Q: What does r²SCAN give for Ni₂RuRe₃O₁₁F (Cm)?
A: The E_f is -1.53 eV atom⁻¹.